Simulation summary

## SnCdAg$_2$Te$_2$SSe (#1)
PBEsol results
energy of mixing from Ag2CdSnS3Se and Ag2CdSnTe3Se in the Cm structure: 5.757 meV/atom

## SnHf$_3$Se$_6$Te$_2$, Br-for-Te substitution (next to 3 Hf) in a sheet, 1 in every 6 substituted
PBEsol results
substitution energy: -1.33 eV

## InPd$_7$Ge$_2$ (#69), Si-for-Ge substitution, 1 in every 6 substituted
MVS results
density of states within about 0.4 eV of the Fermi level: 0.295 states/eV per atom

## triclinic LiHAlPO5 (P-1, #2), Pb substitutional on Al (site 1 of 2), 1 out of 4
PET-OMat-S+D3(BJ) (machine-learned potential) results
substitution energy: 7.37 eV

## Ru$_3$Cr(0001) (#194), 8.4 Å thick
r2SCAN results
surface energy: 2.56 J/m²

## Pd$_2$WNbSi$_2$(0 1 0) (#11), 3.7 Å thick
TM results
density of states within about 0.2 eV of the Fermi level: 0.672 states/eV per atom

## CdI2-type hafnium(IV) telluride, Br-for-Te substitution, 1 in every 18 substituted
r²SCAN+D3(BJ) results
substitution energy: -0.74 eV

## La8AsSe4S3 (R-3m), Sr substituting for La (next to 3 S and 3 Se), 1 in 16
r²SCAN+SOC results
density of states within about 0.4 eV of the Fermi level: 0.490 states/eV per atom

## Cu7Zn2, (10-10) film, about 12 Å thick
rev-vdW-DF2 results
calculated band gap: 0.00 eV

## NbLa$_2$LiO$_6$(0 1 0) (#14), 11.5 Å thick
HSE06 results
calculated smallest direct gap: 4.844 eV

## monoclinic LaAlGeO5 (C2/c), N replacing O (3-fold site), 1 out of 20
r²SCAN+D3(BJ) results
substitution energy: 5.48 eV

## LaSbO4 (C2/c), (001) surface, 6.1 Å film
SevenNet-0 (machine-learned potential) results
surface energy: 0.94 J/m²